Relaxed structures from a DFT study of the reaction SiH(NMe2)3 → SiH(NMe2)2* + NMe2* (dissociative adsorption) on bare α-Al2O3(0001)

They can include metastable forms, forms that only their symmetry keeps from distorting, and reference structures, such as a clean host or a free molecule. Many lattices were held, and may come from another functional. Learned potentials proposed many of the starting structures, and made any amorphous part.

A slab (56 Al, 6 C, 19 H, 3 N, 84 O and 1 Si atoms), relaxed in r2SCAN+rVV10 with the first 35 atoms held:
169
Lattice="12.5758 0 0 -6.2879 10.891 0 0 0 25" pbc="T T F"
Al 0.001 0 6
Al 8.085 1.556 6
Al 3.594 3.112 6
Al -0.897 4.668 6
Al 7.187 6.224 6
Al 2.696 7.78 6
Al -1.796 9.335 6
O 11.002 0.59 6.137
O 1.299 1.069 6.137
O 3.871 1.453 6.137
O 6.511 2.146 6.137
O 9.383 2.625 6.137
O -0.621 3.009 6.137
O 2.019 3.702 6.137
O 4.892 4.181 6.137
O 7.464 4.565 6.137
O -2.472 5.258 6.137
O 0.401 5.737 6.137
O 2.972 6.121 6.137
O 5.612 6.814 6.137
O -4.091 7.293 6.137
O -1.519 7.677 6.137
O 1.121 8.369 6.137
O 3.994 8.848 6.137
O 6.565 9.233 6.137
O -3.37 9.925 6.137
O -0.498 10.404 6.137
O 2.074 10.789 6.137
Al 5.391 1.038 7.002
Al 0.899 2.594 7.002
Al 8.984 4.149 7.002
Al 4.492 5.705 7.002
Al 0.001 7.261 7.002
Al -4.491 8.817 7.002
Al 3.594 10.373 7.002
Al 2.696 0.517 7.281
Al 10.777 2.076 7.278
Al 6.291 3.632 7.279
Al 1.799 5.19 7.282
Al -2.696 6.74 7.285
Al 5.388 8.298 7.286
Al 0.902 9.853 7.28
O 4.271 0.059 8.283
O 6.784 0.56 8.265
O 9.6 0.928 8.259
O -0.204 1.62 8.271
O 2.305 2.119 8.283
O 5.097 2.488 8.274
O 7.867 3.179 8.264
O 10.394 3.677 8.274
O 0.615 4.051 8.278
O 3.371 4.726 8.289
O 5.884 5.229 8.281
O 8.695 5.606 8.284
O -1.106 6.296 8.274
O 1.406 6.79 8.287
O 4.205 7.151 8.28
O 6.973 7.838 8.297
O -3.092 8.337 8.292
O -0.288 8.716 8.288
O 2.481 9.392 8.279
O 4.998 9.888 8.279
O -4.781 10.269 8.292
Al 8.092 1.556 9.14
Al 12.565 0 9.179
Al 3.604 3.109 9.186
Al -0.898 4.683 9.172
Al 7.178 6.211 9.195
Al 2.706 7.782 9.189
Al -1.799 9.333 9.187
Al 0.903 2.594 9.531
Al 5.393 1.034 9.559
Al 8.985 4.157 9.601
Al 4.489 5.71 9.576
Al 0.006 7.273 9.574
Al -4.497 8.803 9.583
Al 3.592 10.369 9.603
O 8.356 0.112 10.427
O 11.194 0.48 10.44
O 6.668 2.036 10.445
O 9.198 2.515 10.408
O -2.273 5.156 10.45
O 1.118 1.008 10.498
O 3.899 1.653 10.484
O -0.571 3.21 10.471
O 2.163 3.569 10.507
O 4.695 4.091 10.481
O 7.459 4.785 10.456
O 0.222 5.67 10.483
O 2.993 6.33 10.494
O 5.769 6.691 10.508
O 8.301 7.193 10.521
O -1.494 7.878 10.502
O 1.294 8.266 10.498
O 3.806 8.742 10.471
O 6.578 9.436 10.502
O -3.211 9.796 10.495
O -0.691 10.318 10.483
Al 10.759 2.076 11.429
Al 2.693 0.512 11.495
Al 6.305 3.632 11.464
Al 1.798 5.218 11.496
Al -2.704 6.689 11.518
Al 5.373 8.312 11.508
Al 0.93 9.875 11.468
Al 8.096 1.567 11.681
Al 3.603 3.115 11.777
Al -0.912 4.674 11.751
Al 7.216 6.181 11.798
Al 2.711 7.84 11.788
Al -1.794 9.316 11.768
Al 6.244 10.886 11.768
Al 0.91 2.609 12.379
O 7.676 3.067 12.55
O -2.026 3.551 12.538
O 6.977 0.469 12.563
Al 5.385 1.035 12.607
O 9.596 1.172 12.555
O -0.406 1.549 12.578
O 2.478 1.997 12.606
O 5.122 2.7 12.621
O 0.619 4.269 12.598
O 3.193 4.645 12.616
O 6.065 5.098 12.639
Al 4.494 5.72 12.648
O -1.294 6.187 12.643
O 1.593 6.703 12.631
Al 0.004 7.27 12.645
O 6.785 7.729 12.642
O -2.916 8.199 12.636
O -0.261 8.94 12.632
O 2.324 9.369 12.647
O 5.108 9.813 12.638
O -4.792 10.473 12.622
O -2.201 10.842 12.623
O 8.724 5.689 12.663
O 4.214 7.385 12.654
Al -4.493 8.81 12.653
Al 8.996 4.011 13.076
Al 3.574 10.463 13.109
H 0.729 10.497 14.547
H 11.645 1.296 14.602
N 9.123 3.335 14.995
H -1.328 3.394 14.976
H 5.669 10.517 15.029
N 9.903 0.16 15.06
H 5.566 0.475 15.075
H -2.101 4.964 15.133
H 7.05 3.758 15.241
C 11.352 0.499 15.285
H 8.113 5.176 15.281
C 6.539 0.07 15.406
C -2.154 3.918 15.455
C 8.008 4.134 15.605
Si 8.94 1.603 15.662
H 4.009 9.079 15.673
H 2.292 9.511 15.721
C 3.298 9.872 15.923
N 7.352 1.113 16.006
H 0.014 10.195 16.159
H 11.521 0.773 16.331
H -2.065 3.873 16.546
H 8.045 4.113 16.7
H 5.818 2.307 16.864
H 9.579 1.852 16.981
H 3.401 10.118 16.987
C 6.68 1.695 17.163
H 6.315 0.892 17.816
H 7.358 2.317 17.75

A slab (56 Al, 6 C, 19 H, 3 N, 84 O and 1 Si atoms), relaxed in r2SCAN+rVV10 with the first 35 atoms held:
169
Lattice="12.5758 0 0 -6.2879 10.891 0 0 0 25" pbc="T T F"
Al 0.001 0 6
Al 8.085 1.556 6
Al 3.594 3.112 6
Al -0.897 4.668 6
Al 7.187 6.224 6
Al 2.696 7.78 6
Al -1.796 9.335 6
O 11.002 0.59 6.137
O 1.299 1.069 6.137
O 3.871 1.453 6.137
O 6.511 2.146 6.137
O 9.383 2.625 6.137
O -0.621 3.009 6.137
O 2.019 3.702 6.137
O 4.892 4.181 6.137
O 7.464 4.565 6.137
O -2.472 5.258 6.137
O 0.401 5.737 6.137
O 2.972 6.121 6.137
O 5.612 6.814 6.137
O -4.091 7.293 6.137
O -1.519 7.677 6.137
O 1.121 8.369 6.137
O 3.994 8.848 6.137
O 6.565 9.233 6.137
O -3.37 9.925 6.137
O -0.498 10.404 6.137
O 2.074 10.788 6.137
Al 5.39 1.038 7.002
Al 0.899 2.594 7.002
Al 8.984 4.149 7.002
Al 4.492 5.705 7.002
Al 0.001 7.261 7.002
Al -4.49 8.817 7.002
Al 3.594 10.373 7.002
Al 2.694 0.522 7.285
Al 10.781 2.075 7.279
Al 6.29 3.632 7.285
Al 1.799 5.184 7.279
Al -2.697 6.741 7.281
Al 5.392 8.296 7.282
Al 0.899 9.857 7.281
O 4.274 0.069 8.289
O 6.789 0.564 8.286
O 9.591 0.923 8.272
O -0.213 1.612 8.272
O 2.304 2.117 8.282
O 5.098 2.492 8.295
O 7.863 3.173 8.279
O 10.376 3.671 8.261
O 0.615 4.054 8.271
O 3.384 4.737 8.278
O 5.89 5.23 8.278
O 8.695 5.603 8.279
O -1.109 6.291 8.267
O 1.405 6.792 8.277
O 4.209 7.16 8.283
O 6.978 7.836 8.286
O -3.079 8.338 8.295
O -0.29 8.718 8.286
O 2.476 9.389 8.288
O 4.997 9.888 8.278
O -4.772 10.257 8.277
Al -0.909 4.659 9.149
Al 8.089 1.56 9.176
Al 3.587 3.125 9.192
Al 7.188 6.214 9.186
Al 2.704 7.77 9.187
Al -1.795 9.352 9.195
Al -6.278 10.887 9.168
Al -0.002 7.263 9.528
Al 5.383 1.054 9.584
Al 0.906 2.592 9.602
Al 8.978 4.15 9.604
Al 4.501 5.701 9.574
Al -4.482 8.806 9.578
Al 3.588 10.368 9.558
O 9.196 2.514 10.444
O -0.625 3.227 10.411
O -2.284 5.148 10.442
O 8.377 0.096 10.481
O 11.167 0.456 10.462
O 1.114 0.951 10.452
O 3.875 1.665 10.515
O 6.679 2.038 10.499
O 2.216 3.6 10.45
O 4.71 4.106 10.508
O 7.462 4.779 10.464
O 0.22 5.686 10.468
O 2.998 6.331 10.475
O 5.783 6.691 10.491
O 8.31 7.194 10.495
O -1.469 7.867 10.516
O 1.258 8.238 10.506
O 3.8 8.764 10.489
O 6.592 9.422 10.483
O -3.199 9.8 10.501
O -0.695 10.333 10.487
Al 10.793 2.081 11.425
Al 2.659 0.555 11.515
Al 6.311 3.638 11.507
Al 1.801 5.173 11.468
Al -2.699 6.701 11.497
Al 5.408 8.284 11.484
Al 0.893 9.877 11.499
Al 0.011 0.009 11.742
Al -0.899 4.652 11.701
Al 8.099 1.596 11.759
Al 3.549 3.109 11.792
Al 7.223 6.184 11.776
Al 2.7 7.772 11.782
Al -1.812 9.352 11.787
Al 0 7.276 12.351
O 0.624 4.243 12.515
O 6.977 0.475 12.626
O 9.617 1.142 12.585
O -0.404 1.522 12.559
O 5.101 2.71 12.642
O 7.739 3.112 12.638
O -1.979 3.534 12.58
O 3.185 4.643 12.644
O 8.735 5.747 12.628
O -1.281 6.174 12.596
O 1.568 6.661 12.597
O 4.226 7.363 12.622
O 6.799 7.719 12.627
O -2.914 8.209 12.632
O -0.278 8.937 12.608
O 2.293 9.307 12.614
O 5.187 9.776 12.608
Al 3.605 10.367 12.579
O -4.775 10.476 12.637
O -2.219 10.881 12.642
Al 5.388 1.047 12.679
O 2.375 2.046 12.658
O 6.086 5.108 12.652
Al 4.504 5.698 12.651
Al -4.491 8.811 12.663
Al 0.789 2.638 13.064
Al 9.063 4.122 13.097
H 10.465 1.542 14.651
H -1.837 5.835 14.731
H 0.244 5.102 14.857
N 0.131 2.986 14.964
N 9.626 4.048 15.032
H 1.788 4.307 15.058
Si 10.914 2.752 15.32
H -3.479 6.076 15.298
H 0.392 0.908 15.36
H 1.883 1.862 15.363
C 0.741 4.284 15.374
C -2.593 5.447 15.416
H 7.571 4.244 15.477
H 8.175 2.585 15.575
C 0.83 1.862 15.669
C 8.416 3.627 15.802
H 0.695 4.412 16.461
H -2.26 5.495 16.458
H 10.103 0.472 16.651
H 0.764 1.963 16.755
H 8.568 3.744 16.878
N 10.828 2.414 17.005
C 10.362 1.127 17.485
H -1.041 4.267 17.725
H 11.135 0.624 18.086
H 9.469 1.24 18.118
C -1.397 3.302 18.092
H -0.601 2.872 18.721
H 10.316 3.494 18.749

A slab (56 Al, 6 C, 19 H, 3 N, 84 O and 1 Si atoms), relaxed in r2SCAN+rVV10 with the first 35 atoms held:
169
Lattice="12.5758 0 0 -6.2879 10.891 0 0 0 25" pbc="T T F"
Al 0.001 0 6
Al 8.085 1.556 6
Al 3.594 3.112 6
Al -0.897 4.668 6
Al 7.187 6.224 6
Al 2.696 7.78 6
Al -1.796 9.335 6
O 11.002 0.59 6.137
O 1.299 1.069 6.137
O 3.871 1.453 6.137
O 6.511 2.146 6.137
O 9.383 2.625 6.137
O -0.621 3.009 6.137
O 2.019 3.702 6.137
O 4.892 4.181 6.137
O 7.464 4.565 6.137
O -2.472 5.258 6.137
O 0.401 5.737 6.137
O 2.972 6.121 6.137
O 5.612 6.814 6.137
O -4.091 7.293 6.137
O -1.519 7.677 6.137
O 1.121 8.369 6.137
O 3.994 8.848 6.137
O 6.565 9.233 6.137
O -3.37 9.925 6.137
O -0.498 10.404 6.137
O 2.074 10.789 6.137
Al 5.391 1.038 7.002
Al 0.899 2.594 7.002
Al 8.984 4.149 7.002
Al 4.492 5.705 7.002
Al 0.001 7.261 7.002
Al -4.491 8.817 7.002
Al 3.594 10.373 7.002
Al 2.699 0.52 7.281
Al 10.788 2.083 7.278
Al 6.284 3.638 7.28
Al 1.796 5.184 7.283
Al -2.696 6.74 7.286
Al 5.394 8.29 7.285
Al 0.891 9.851 7.278
O 4.288 0.055 8.28
O 6.814 0.548 8.294
O 9.581 0.926 8.281
O -0.232 1.592 8.287
O 2.3 2.108 8.276
O 5.106 2.483 8.276
O 7.865 3.188 8.27
O 10.373 3.669 8.27
O 0.612 4.042 8.261
O 3.385 4.743 8.273
O 5.885 5.239 8.274
O 8.692 5.604 8.279
O -1.111 6.291 8.271
O 1.398 6.786 8.276
O 4.197 7.182 8.298
O 6.97 7.841 8.285
O -3.09 8.332 8.286
O -0.287 8.714 8.283
O 2.482 9.4 8.294
O 4.997 9.91 8.291
O -4.761 10.253 8.266
Al 8.081 1.603 9.144
Al 3.595 3.121 9.178
Al -0.898 4.671 9.161
Al 7.18 6.217 9.187
Al 2.667 7.764 9.2
Al -1.8 9.325 9.186
Al -6.229 10.864 9.17
Al 3.592 10.373 9.482
Al 5.379 1.022 9.576
Al 0.914 2.592 9.61
Al 8.987 4.167 9.613
Al 4.488 5.715 9.59
Al -0.011 7.255 9.587
Al -4.486 8.795 9.596
O 1.072 0.934 10.437
O 6.693 2.013 10.437
O -0.622 3.236 10.391
O 2.22 3.605 10.425
O 3.886 1.646 10.474
O 9.198 2.489 10.456
O 4.709 4.092 10.47
O 7.451 4.779 10.453
O -2.284 5.156 10.451
O 0.216 5.649 10.467
O 2.983 6.355 10.487
O 5.779 6.707 10.493
O 8.299 7.182 10.497
O -1.513 7.877 10.491
O 1.286 8.252 10.479
O 3.805 8.844 10.543
O 6.571 9.441 10.468
O -3.203 9.803 10.482
O -0.677 10.302 10.491
O 8.477 0.066 10.616
O 11.023 0.451 10.598
Al 10.861 2.163 11.397
Al 2.656 0.536 11.491
Al 6.272 3.647 11.462
Al 1.77 5.146 11.486
Al -2.704 6.691 11.502
Al 5.42 8.297 11.528
Al 0.871 9.82 11.536
Al 8.029 1.598 11.712
Al -0.885 4.649 11.747
Al 0.008 0.031 11.811
Al 3.536 3.097 11.761
Al 7.208 6.189 11.779
Al 2.671 7.76 11.811
Al -1.823 9.314 11.762
Al 3.585 10.345 12.048
O -0.384 1.59 12.544
O 7.676 3.1 12.548
O 10.521 3.544 12.534
O 6.932 0.474 12.594
O 2.395 2.003 12.551
O 5.093 2.7 12.602
O 0.621 4.199 12.552
O 3.182 4.634 12.616
O 6.062 5.105 12.637
O 8.711 5.734 12.647
O -1.309 6.157 12.639
O 1.556 6.651 12.646
O 4.214 7.357 12.629
O 6.799 7.725 12.646
O -2.922 8.193 12.635
O 2.297 9.32 12.605
O 5.138 9.805 12.598
O -4.774 10.46 12.642
O -2.228 10.835 12.628
Al 5.339 1.035 12.701
Al 4.484 5.695 12.744
O -0.302 8.901 12.651
O 9.537 1.129 12.789
Al -0.021 7.235 12.769
Al -4.488 8.805 12.783
Al 8.982 4.091 13.088
Al 0.889 2.61 13.247
Si 9.707 1.462 14.447
H 11.117 1.452 14.789
N 9.131 3.187 14.832
H 7.023 2.987 14.921
H 0.965 10.059 14.869
N 0.846 2.712 15.058
H 1.195 4.773 15.093
H -1.398 3.71 15.163
H 3.245 9.184 15.175
H 0.688 0.639 15.322
H 6.9 0.851 15.281
N 8.936 0.316 15.431
C 1.233 10.884 15.539
C 7.844 3.288 15.573
C 10.212 3.808 15.666
H 4.529 10.278 15.72
C 1.239 3.906 15.761
H -2.606 4.863 15.821
C 3.465 10.049 15.815
C 0.943 1.541 15.891
H 7.686 4.332 15.857
H 2.271 3.849 16.161
H 1.961 1.392 16.301
H 7.865 2.675 16.478
H 10.275 3.312 16.641
H 0.585 4.11 16.632
H 1.003 10.6 16.574
H 0.258 1.588 16.76
H 3.258 9.784 16.859

A slab (56 Al, 6 C, 19 H, 3 N, 84 O and 1 Si atoms), relaxed in r2SCAN+rVV10 with the first 35 atoms held:
169
Lattice="12.5758 0 0 -6.2879 10.891 0 0 0 25" pbc="T T F"
Al 0.001 0 6
Al 8.085 1.556 6
Al 3.594 3.112 6
Al -0.897 4.668 6
Al 7.187 6.224 6
Al 2.696 7.78 6
Al -1.796 9.335 6
O 11.002 0.59 6.137
O 1.299 1.069 6.137
O 3.871 1.453 6.137
O 6.511 2.146 6.137
O 9.383 2.625 6.137
O -0.621 3.009 6.137
O 2.019 3.702 6.137
O 4.892 4.181 6.137
O 7.464 4.565 6.137
O -2.472 5.258 6.137
O 0.401 5.737 6.137
O 2.972 6.121 6.137
O 5.612 6.814 6.137
O -4.091 7.293 6.137
O -1.519 7.677 6.137
O 1.121 8.369 6.137
O 3.994 8.848 6.137
O 6.565 9.233 6.137
O -3.37 9.925 6.137
O -0.498 10.404 6.137
O 2.074 10.789 6.137
Al 5.391 1.038 7.002
Al 0.899 2.594 7.002
Al 8.984 4.149 7.002
Al 4.492 5.705 7.002
Al 0.001 7.261 7.002
Al -4.491 8.817 7.002
Al 3.594 10.373 7.002
Al 2.694 0.521 7.283
Al 10.786 2.07 7.278
Al 6.282 3.632 7.279
Al 1.801 5.184 7.281
Al -2.693 6.746 7.28
Al 5.39 8.301 7.284
Al 0.898 9.85 7.282
O 4.279 0.058 8.281
O 6.788 0.55 8.28
O 9.585 0.944 8.29
O -0.217 1.623 8.267
O 2.306 2.116 8.273
O 5.108 2.487 8.275
O 7.875 3.167 8.284
O 10.38 3.682 8.28
O 0.622 4.05 8.265
O 3.393 4.735 8.27
O 5.911 5.226 8.293
O 8.69 5.598 8.283
O -1.128 6.277 8.295
O 1.396 6.784 8.282
O 4.208 7.153 8.277
O 6.969 7.845 8.276
O -3.092 8.336 8.28
O -0.294 8.706 8.283
O 2.475 9.407 8.287
O 4.99 9.904 8.28
O -4.777 10.263 8.269
Al 0.007 0.009 9.167
Al 8.065 1.537 9.171
Al 3.599 3.117 9.179
Al -0.865 4.66 9.177
Al 7.187 6.248 9.189
Al 2.698 7.778 9.173
Al -1.805 9.331 9.182
Al 8.984 4.144 9.493
Al 5.373 1.03 9.579
Al 0.929 2.591 9.607
Al 4.487 5.701 9.584
Al -0.006 7.261 9.588
Al -4.499 8.831 9.582
Al 3.597 10.371 9.61
O 1.103 0.948 10.428
O -0.61 3.25 10.41
O 2.22 3.61 10.433
O 8.392 0.139 10.52
O 11.159 0.509 10.468
O 3.884 1.657 10.47
O 6.68 2.018 10.459
O 9.217 2.556 10.527
O 4.717 4.089 10.475
O 7.535 4.733 10.524
O 0.185 5.644 10.48
O 2.98 6.324 10.481
O 5.791 6.689 10.485
O 8.284 7.212 10.473
O -1.519 7.879 10.488
O 1.287 8.262 10.476
O 3.801 8.736 10.452
O 6.562 9.446 10.464
O -3.202 9.814 10.479
O -0.681 10.309 10.488
O -2.386 5.094 10.556
Al 10.9 2.117 11.385
Al 2.656 0.548 11.481
Al 6.254 3.62 11.493
Al 1.775 5.144 11.499
Al -2.711 6.763 11.516
Al 5.375 8.33 11.461
Al 0.904 9.848 11.491
Al 8.051 1.551 11.746
Al 2.687 7.777 11.739
Al -0.011 0.043 11.752
Al 3.538 3.099 11.765
Al -0.869 4.635 11.81
Al 7.17 6.254 11.794
Al -1.807 9.345 11.76
Al 8.968 4.186 12.13
O 7.695 3.092 12.549
O 6.95 0.451 12.641
O -0.384 1.575 12.567
O 2.408 2.002 12.557
O 5.089 2.697 12.619
O 10.505 3.511 12.577
O 0.63 4.187 12.596
O 3.186 4.635 12.621
O 6.05 5.121 12.62
O 8.696 5.817 12.6
O -1.303 6.179 12.629
O 1.569 6.666 12.613
O 4.205 7.387 12.629
O 6.763 7.776 12.632
O -2.924 8.242 12.636
O -0.282 8.919 12.631
O 2.295 9.304 12.611
O 5.146 9.809 12.572
O -4.793 10.487 12.625
O -2.221 10.856 12.629
Al 5.358 1.038 12.737
Al 4.473 5.716 12.723
Al -0.006 7.253 12.747
Al -4.502 8.834 12.752
O 9.553 1.123 12.851
Al 3.612 10.231 13.149
Al 0.919 2.586 13.274
Si 9.849 1.679 14.445
H 11.163 2.204 14.773
H 6.686 3.008 14.775
H 8.437 4.64 14.99
N 3.659 10.792 14.997
H 2.251 0.881 15.103
H 7.01 1.291 15.078
N 1.024 2.574 15.081
H 1.609 10.269 15.15
H 12.056 0.067 15.152
N 8.68 2.555 15.284
H -0.039 4.354 15.348
C 7.252 2.305 15.399
H 10.065 4.139 15.489
C 9 3.943 15.626
C 4.934 10.537 15.716
C 1.861 1.641 15.789
H 5.079 9.458 15.825
C 2.51 10.257 15.767
C 0.52 3.615 15.933
H 2.717 9.219 16.042
H 2.731 2.135 16.265
H 6.937 2.417 16.444
H 1.331 4.156 16.458
H 1.321 1.119 16.604
H 11.197 0.112 16.707
H -0.16 3.233 16.722
H 8.741 4.139 16.674
H 2.345 10.846 16.675

A slab (56 Al, 6 C, 19 H, 3 N, 84 O and 1 Si atoms), relaxed in r2SCAN+rVV10 with the first 35 atoms held:
169
Lattice="12.5758 0 0 -6.2879 10.891 0 0 0 25" pbc="T T F"
Al 0.001 0 6
Al 8.085 1.556 6
Al 3.594 3.112 6
Al -0.897 4.668 6
Al 7.187 6.224 6
Al 2.696 7.78 6
Al -1.796 9.335 6
O 11.002 0.59 6.137
O 1.299 1.069 6.137
O 3.871 1.453 6.137
O 6.511 2.146 6.137
O 9.383 2.625 6.137
O -0.621 3.009 6.137
O 2.019 3.702 6.137
O 4.892 4.181 6.137
O 7.464 4.565 6.137
O -2.472 5.258 6.137
O 0.401 5.737 6.137
O 2.972 6.121 6.137
O 5.612 6.814 6.137
O -4.091 7.293 6.137
O -1.519 7.677 6.137
O 1.121 8.369 6.137
O 3.994 8.848 6.137
O 6.565 9.233 6.137
O -3.37 9.925 6.137
O -0.498 10.404 6.137
O 2.074 10.789 6.137
Al 5.391 1.038 7.002
Al 0.899 2.594 7.002
Al 8.984 4.149 7.002
Al 4.492 5.705 7.002
Al 0.001 7.261 7.002
Al -4.491 8.817 7.002
Al 3.594 10.373 7.002
Al 2.696 0.521 7.284
Al 10.784 2.067 7.275
Al 6.281 3.635 7.282
Al 1.805 5.186 7.277
Al -2.695 6.748 7.282
Al 5.389 8.296 7.283
Al 0.897 9.852 7.282
O 4.273 0.061 8.289
O 6.78 0.55 8.277
O 9.581 0.944 8.281
O -0.21 1.623 8.274
O 2.303 2.109 8.279
O 5.103 2.48 8.274
O 7.871 3.172 8.278
O 10.383 3.687 8.287
O 0.624 4.046 8.262
O 3.388 4.735 8.26
O 5.913 5.229 8.284
O 8.698 5.603 8.295
O -1.137 6.274 8.302
O 1.384 6.787 8.278
O 4.209 7.153 8.268
O 6.98 7.848 8.274
O -3.086 8.342 8.288
O -0.3 8.708 8.287
O 2.47 9.4 8.283
O 4.991 9.893 8.267
O -4.77 10.271 8.276
Al 8.054 1.536 9.168
Al 3.599 3.127 9.165
Al -0.854 4.652 9.152
Al 7.18 6.253 9.198
Al 2.699 7.766 9.173
Al -1.804 9.342 9.196
Al -6.28 10.881 9.163
Al 8.96 4.158 9.504
Al 5.365 1.04 9.593
Al 0.938 2.581 9.612
Al 4.496 5.702 9.606
Al -0.009 7.276 9.582
Al -4.485 8.828 9.585
Al 3.581 10.346 9.592
O 11.183 0.479 10.392
O -0.609 3.236 10.427
O 2.216 3.61 10.416
O 4.724 4.064 10.436
O 2.962 6.343 10.435
O 3.798 8.724 10.438
O 8.381 0.142 10.488
O 1.077 0.973 10.499
O 3.857 1.658 10.494
O 6.682 2.027 10.465
O 9.211 2.579 10.478
O 7.515 4.755 10.518
O 0.181 5.638 10.459
O 5.809 6.702 10.462
O 8.303 7.214 10.489
O -1.512 7.874 10.506
O 1.277 8.27 10.492
O 6.588 9.442 10.464
O -3.212 9.821 10.513
O -0.689 10.32 10.497
O -2.404 5.04 10.645
Al 10.825 2.042 11.22
Al 1.823 5.194 11.426
Al 6.258 3.644 11.5
Al -2.713 6.768 11.544
Al 5.373 8.295 11.457
Al 0.92 9.866 11.505
Al 2.634 0.59 11.555
Al 3.565 3.114 11.726
Al 12.554 0.024 11.758
Al 8.067 1.565 11.759
Al -0.816 4.626 11.778
Al 7.155 6.242 11.81
Al 2.719 7.805 11.761
Al -1.806 9.372 11.777
Al 9.017 4.193 12.203
O 3.208 4.663 12.516
O 5.12 9.78 12.493
O 6.967 0.47 12.65
O 9.649 1.183 12.603
O -0.566 1.509 12.649
O 2.399 2.073 12.643
O 5.096 2.708 12.615
O 7.722 3.115 12.556
O -1.984 3.458 12.647
O 0.685 4.276 12.592
O 6.017 5.13 12.616
O 8.696 5.821 12.631
O -1.282 6.163 12.624
O 1.583 6.693 12.604
O 4.218 7.341 12.62
O 6.77 7.777 12.632
O -0.279 8.943 12.637
O 2.334 9.35 12.62
Al -0.001 7.274 12.682
O -2.912 8.253 12.654
Al -4.499 8.843 12.689
O -4.812 10.506 12.668
O -2.222 10.888 12.655
Al 5.379 1.054 12.769
Al 4.46 5.697 13.033
Al 3.633 10.37 13.094
Al 1.385 3.099 13.651
Si 10.886 2.008 13.845
H -1.049 4.741 14.607
H 9.834 2.564 14.734
N 10.501 0.168 14.771
N -0.236 2.778 14.822
H 3.974 5.26 14.825
H 6.118 10.139 14.785
H 2.22 5.703 14.94
N 2.526 3.647 15.056
H 8.551 0.87 15.226
H 4.481 2.841 15.172
H 3.167 1.661 15.327
C 2.915 4.951 15.322
C -0.663 4.084 15.386
H 4.813 9.104 15.362
C 5.199 10.133 15.37
H 0.648 1.031 15.641
C 3.468 2.68 15.587
C 9.369 0.328 15.706
H 0.193 4.56 15.875
C 0.173 1.953 15.977
H 2.711 10.234 16.016
H -1.451 3.93 16.132
H 3.179 5.152 16.372
H 5.417 10.402 16.408
H 9.665 0.884 16.605
H -0.689 1.706 16.608
H 0.895 2.513 16.578
H 3.551 2.744 16.684
